* Hf3TeSe2H3I3 [Cm]: rVV10 bulk modulus 39 GPa
* Sr<sub>4</sub>PbS<sub>5</sub> [#139]: PET-MAD-S 1.6 (machine-learned potential) bulk modulus 54 GPa
* TaPt<sub>2</sub>S<sub>3</sub>Se<sub>3</sub> [#156]: HSE06+D3(BJ) bulk modulus 59 GPa
* CaAlGaPo<sub>4</sub> [#23]: DFT (PBEsol) bulk modulus 29 GPa